DFT results

Calculations on NiSi$_{26}$C$_{27}$ (#216) with r²SCAN yield an incompressibility of 225 GPa.
Calculations on Pd$_2$ZrGe (#194) with r²SCAN yield an incompressibility of 165 GPa.
Calculations on Mg3ZnTe4 (Pmn21) with r²SCAN yield an incompressibility of 40 GPa.
With r²SCAN, we obtain for Co3Si (P63/mmc) an incompressibility of 216 GPa.
Calculations on NaPd$_3$S$_4$ (#223) with r²SCAN yield an incompressibility of 102 GPa.
With r²SCAN, we obtain for Mg5Au2 (Ibam) an incompressibility of 66 GPa.
Calculations on GaSiSb (#164) with r2SCAN+rVV10 yield an incompressibility of 65 GPa.
Calculations on Pt$_2$Al (#51) with r²SCAN yield an incompressibility of 228 GPa.